Simulation summary

r2SCAN meta-GGA gives Y$_{2}$ScInS$_{6}$ in #146 a centroid of the occupied S 3p PDOS (E$_{VBM}$ = 0) of -1.70 eV.
r²SCAN+rVV10 predicts that TlCdBr2Cl in P4/mmm has a centroid of the occupied Br 4p PDOS (E$_{VBM}$ = 0) of -1.32 eV, a n(Cl 3p) per atom summed over filled states of 5.7 and a centroid of the occupied Cl 3p PDOS (E$_{VBM}$ = 0) of -1.73 eV.
r²SCAN+rVV10 gives Rb$_{3}$Ge$_{2}$I$_{7}$ in #139 a centroid of the occupied I 5p PDOS (E$_{VBM}$ = 0) of -2.36 eV.
r²SCAN+rVV10 gives CeSc2I6 in C2/m a centroid of the occupied I 5p PDOS (E$_{VBM}$ = 0) of -4.18 eV.
r²SCAN+rVV10 predicts that Ba$_{2}$LuS$_{3}$Br in #129 has a centroid of the occupied S 3p PDOS (E$_{VBM}$ = 0) of -1.48 eV, a n(Br 4p) per atom summed over filled states of 5.7 and a centroid of the occupied Br 4p PDOS (E$_{VBM}$ = 0) of -2.70 eV.
r²SCAN+rVV10 gives BaYCuTe3 in P21/m a centroid of the occupied Te 5s PDOS (E$_{VBM}$ = 0) of -11.03 eV, a n(Te 5p) per atom summed over filled states of 4.9 and a centroid of the occupied Te 5p PDOS (E$_{VBM}$ = 0) of -2.66 eV.
r²SCAN+rVV10 gives PdGa$_{2}$I$_{4}$Br$_{2}$Cl$_{2}$ in #12 a centroid of the occupied I 5p PDOS (E$_{VBM}$ = 0) of -2.00 eV, a n(Br 4p) per atom summed over filled states of 5.3, a centroid of the occupied Br 4p PDOS (E$_{VBM}$ = 0) of -1.80 eV, a n(Cl 3p) per atom summed over filled states of 5.4 and a centroid of the occupied Cl 3p PDOS (E$_{VBM}$ = 0) of -2.21 eV.
r2SCAN meta-GGA gives GaRhS$_{3}$ in #62 a centroid of the occupied S 3p PDOS (E$_{VBM}$ = 0) of -3.10 eV.
r²SCAN+rVV10 predicts that K$_{2}$Th$_{2}$SnTe$_{6}$ in #12 has a centroid of the occupied Sn 5s PDOS (E$_{VBM}$ = 0) of -5.21 eV, a n(Sn 5p) per atom summed over filled states of 1.8, a n(Te 5s) per atom summed over filled states of 1.7, a centroid of the occupied Te 5s PDOS (E$_{VBM}$ = 0) of -10.15 eV, a n(Te 5p) per atom summed over filled states of 4.6 and a centroid of the occupied Te 5p PDOS (E$_{VBM}$ = 0) of -1.68 eV.
r²SCAN+rVV10 predicts that Na$_{2}$ZnGeSe$_{4}$ in #82 has a centroid of the occupied Se 4p PDOS (E$_{VBM}$ = 0) of -1.90 eV.
r²SCAN+rVV10 gives K$_{2}$SrThTe$_{4}$ in #10 a centroid of the occupied Te 5s PDOS (E$_{VBM}$ = 0) of -9.72 eV, a n(Te 5p) per atom summed over filled states of 4.9 and a centroid of the occupied Te 5p PDOS (E$_{VBM}$ = 0) of -1.29 eV.
r²SCAN+rVV10 predicts that BaIn2Se2S2 in Cccm has a centroid of the occupied Se 4p PDOS (E$_{VBM}$ = 0) of -1.50 eV, a n(S 3p) per atom summed over filled states of 4.9 and a centroid of the occupied S 3p PDOS (E$_{VBM}$ = 0) of -1.69 eV.